LiGa [Fd3̄m], (001) in-plane biaxial strain of -2%
functional: GGA-PBE
lowest optical-branch frequency at the BZ center (negative for an imaginary mode): 165.2 cm-1